First-principles data

## hexagonal lanthanum oxide (P$\bar{3}$m1, No. 164), Ge–Ge complex ($\mathrm{Ge_{La}}$–$\mathrm{Ge_{La}}$), charge +1, spin 1/2, about C1 symmetry, nucleus: La with 7 O at 2.31 to 3.03 Å, 4.89 Å from the atom with the most spin
DD-PBE0 on HSE06 geometries results
remark: this charge is never the stable one; the isotropic part lacks core polarization
A$_{iso}$(¹³⁹La): 13.4 MHz
anisotropic ¹³⁹La hyperfine coupling constant b (A∥ = a + 2b): 2.43 MHz